| Compound | Case | Theory | Remark | Result |
|---|---|---|---|---|
| amorphous Al2O3 with 7.2 OH per nm² | reaction WCl5 → WCl4* + Cl*, 1.11 nm² cell | HSE06-D3(BJ)//r2SCAN+rVV10 | not checked against measurements; one patch of a glass that a learned potential made; other bonds change too; the product is barely a minimum; the slab has a lower form | reaction energy (from the separated reactants to the adsorbed products) -2.06 eV |
| mono-H-terminated Si(111), one H per top-layer Si | etch step (*Si)2SiCl2 + Cl(g) → (*Si)SiCl3 + *Si• (Cl• breaking the Si-Si back bond; once the site has reacted with 1 HCl), periodic surface cell, 1.15 nm² in area | r2SCAN+rVV10 | not checked against measurements; the path was followed in a higher electronic state; without the halogen atom's spin-orbit coupling | reaction energy (from the separated reactants to the product) -1.78 eV |